DFT results

1. Bi2FeGaO6 (space group P1): r2SCAN+U D_calc 7.95 g/cm3, signed distance to the hull of all other phases (positive above) 20 meV/atom